Computed values

Calculations on MoWSe4 in P-6m2, #187 with rev-vdW-DF2 yield a C33 of 50.05 GPa, a C44 of 16.97 GPa and a Poisson's ratio (Voigt–Reuss–Hill average) of 0.207.
With MACE-MPA-0 (machine-learned potential), we obtain for Bi4Ni in P4/nbm, #125 a G_Hill of 10.08 GPa, a VRH-averaged elastic modulus E of 28.13 GPa, a C11 of 96.89 GPa, a C12 of 41.65 GPa, a C13 of 29.28 GPa and a C33 of 45.14 GPa.
With MACE-MPA-0+D3(BJ) (machine-learned potential), we obtain for GeSi5N8 in Pm, #6 (+2.25% biaxial (001) strain at constant perpendicular cell length) a strain energy E_s of 17.83 meV atom⁻¹ and a mean biaxial stress (tension positive) of 11.20 GPa.
With GW (G0W0 from PBEsol), we obtain for hexagonal lithium phosphide (biaxial ε_∥ = +3%, (0001) plane) a calculated bandgap of 1.6 eV.